First-principles data

We ran r2SCAN+rVV10 on a Mg(0001) [P63/mmc]/BN(0001) [P63/mmc] stack and found that its shortest distance across is 3.90 Å and its interface dipole is 0.466 eV.

When a Cs2GeF6(111) [Fm-3m]/V2O5(001) [P21/m] stack is calculated with r2SCAN+rVV10, the work of separation is 0.122 J/m², the shortest distance across is 2.91 Å and the interface dipole is -0.0339 eV.

We ran r2SCAN+rVV10 on a Ti2AlN(0001) [P63/mmc]/MgBr2(0001) [P-3m1] stack and found that its shortest distance across is 3.26 Å and its interface dipole is 1.31 eV.

We ran r2SCAN+rVV10 on a ZnGa2O4(111) [Fd-3m]/Zn2SnO4(011) [Imma] [spinel (111)] stack, coincidence cell 2 and found that its work of separation is 2.02 J/m², its shortest distance across is 1.79 Å and its interface dipole is -1.17 eV.

We ran PBEsol on CaHfN2 [R-3m] and found that its shear modulus is 139 GPa and its Young's modulus is 333 GPa.

When the CdS(110) [F-43m]/Mg3NF3(100) [Pm-3m] interface, coincidence cell 2 is calculated with r2SCAN+rVV10 with HSE06 band edges, the valence offset (film less substrate) is 0.557 eV and the conduction offset (film less substrate) is -2.82 eV.

We ran r2SCAN+rVV10 with HSE06 band edges on the BaS(100) [Fm-3m]/RbN3(112) [I4/mcm] interface, coincidence cell 3 and found that its valence offset (film less substrate) is 1.43 eV and its conduction offset (film less substrate) is -1.06 eV.

When KY3ThCoNi2C9 [Pc, monoclinic] is calculated with r2SCAN, the magnetic moment is 0.0 μB/atom.